Computed values

r2SCAN-D4//ωB97X-D3(BJ) run on gaseous nPrCOOH, name: butyric acid (remark: not checked against measurements) finished: adiabatic ionization energy (AIE) including structural rearrangement of the cation = 9.08 eV
ωB97M-V//ωB97X-D3(BJ) run on gaseous Htriaz, name: 1,3-diisopropyltriazene (remark: not checked against measurements; the ion is at best metastable) finished: adiabatic ionization energy (AIE) including structural rearrangement of the cation = 7.41 eV